GGA-PBEsol gives the (100) surface of UNi2As2 (P4/nmm) (4.1 Å film) a density of states within about 0.2 eV of the Fermi level of 1.626 states/eV per atom, a spin polarisation near the Fermi level of 52.38 % and a largest spin moment on one atom of 1.456 μB.
TM gives DyCuAl (P-62m) a density of states within about 0.2 eV of the Fermi level of 1.343 states/eV per atom, a spin polarisation near the Fermi level of -55.69 % and a largest spin moment on one atom of 4.660 μB.
HSE predicts that the (001) facet of Cr2V3 (I4/mmm, no. 139) (14.5 Å thin film) has a density of states within about 0.2 eV of the Fermi level of 0.736 states/eV per atom.
TASK predicts that the (010) facet of Sc3TeSe (P21/m, no. 11) (7.8 Å thin film) has a density of states within about 0.2 eV of the Fermi level of 0.752 states/eV per atom.
r²SCAN gives NiPtRu2 (R3m, no. 160) a density of states within about 0.2 eV of the Fermi level of 1.239 states/eV per atom and a mean Fermi velocity of 3.777 10⁵ m/s.
HSE gives the (11-20) facet of GaAuTi4C2 (P-6m2, no. 187) (6.1 Å thin film) a density of states within about 0.2 eV of the Fermi level of 0.377 states/eV per atom.
r²SCAN predicts that the (100) facet of Ga2TiHf2 (P4/mbm, no. 127) (3.5 Å thin film) has a density of states within about 0.2 eV of the Fermi level of 0.911 states/eV per atom, a spin polarisation near the Fermi level of 5.31 % and a largest spin moment on one atom of 1.611 μB.
HISS gives the (11-20) facet of AlGaSc4N2 (P-6m2, no. 187) (4.8 Å thin film) a density of states within about 0.2 eV of the Fermi level of 0.315 states/eV per atom.